Task: estimate the HSE06-D3(BJ)//r2SCAN+rVV10 result for the reaction MoCl5 → MoCl4* + Cl* (with one of the surface's O pulled off it and onto the Mo) on a-TiO2 with a surface OH coverage of 4.1 per nm² (1.46 nm² cell) (remark: not checked against measurements; one patch of a glass that a learned potential made; other bonds change too).
Answer: reaction energy (from the separated reactants to the adsorbed products) -2.42 eV

Task: estimate the r2SCAN+rVV10//rev-vdW-DF2 result for the reaction N(CH3)2* + HCOOH* → HN(CH3)2* + HCOO* on W(110) (remark: not checked against measurements).
Answer: reaction energy (each species adsorbed separately) -0.37 eV

Q: What does rev-vdW-DF2 give for the reaction TaCl2* → TaCl* + Cl* on Al-terminated Al3Ta(110) (remark: this method puts whole depositions too far uphill)?
A: The reaction energy (each species adsorbed separately) is 0.41 eV.

Task: estimate the optB88-vdW//rev-vdW-DF2 result for O abstraction from adsorbed cyclo[CH(O)CHCHCHCH] by the Rh(211) surface to form Cp(ads) and O(ads) (remark: not checked against measurements).
Answer: reaction energy (each species adsorbed separately) -0.89 eV

Task: estimate the optB88-vdW//rev-vdW-DF2 result for RuCl2* dissociation to RuCl* + Cl* at the (0001) surface of ruthenium (remark: this method puts whole depositions too far uphill).
Answer: reaction energy (each species adsorbed separately) -0.29 eV

Q: What does HSE06-D3(BJ)//r2SCAN+rVV10 give for the etch step *HfCl2 + HCl(g) → *HfCl2-Cl + H (on 1 O) (HCl splitting its H-Cl bond; once the site has reacted with 2 HCl) on HfO2(001) (monoclinic phase, bare surface) (1.06 nm² cell) (remark: not checked against measurements; the surface is metastable, as it has a lower form)?
A: The reaction energy (from the separated reactants to the product) is -1.09 eV.

Task: estimate the r2SCAN+rVV10//rev-vdW-DF2 result for the reaction HCHO* → HCO* + H* on Si-terminated Mo3Si(110) (remark: not checked against measurements).
Answer: reaction energy (each species adsorbed separately) 0.42 eV

Q: What does rev-vdW-DF2//r2SCAN+rVV10 give for the reaction O-H* + MoO2Cl2 → O-MoOCl2(OH)* on 4H-SiC(0001) with each outermost Si atom capped by a single OH (0.98 nm² cell) (remark: not checked against measurements; on the hexagonally stacked one of this polytype's two terraces)?
A: The reaction energy (from the separated reactants to the adsorbed products) is -0.04 eV.